c-Si, vacancy-F pair (V_Si–Fᵢ), charge 0, spin 1/2, about Cs symmetry, nucleus: Si with 3 Si at 2.35 to 2.48 Å, 3.84 Å from the atom with the most spin, mean of 2 alike by HSE06 (remark: the isotropic part lacks core polarization) → principal ²⁹Si hyperfine value (smallest in size) -28.2 MHz, principal ²⁹Si hyperfine value (middle in size) -29.3 MHz, principal ²⁹Si hyperfine value (largest in size) -33.2 MHz